| Formula | Space group | Case | Functional | Ionization potential (IP) [eV] |
|---|---|---|---|---|
| trigonal Cd2ZnS2Te (11-20) | P3m1, #156 | 6.2 Å thick film | vdW-DF2 | 5.85 |